{"formula": "YSeS", "sg": "Pmmn", "case": "2 + 2 superlattice", "xc": "r2SCAN-L", "remark": "doubtful: it includes the strain energy of another functional's geometry", "ΔHf [eV per atom]": -1.81}
{"formula": "VSe2", "sg": "P-3m1, No. 164", "xc": "DFT (LDA)", "magnetization M [μB/atom]": 0.00}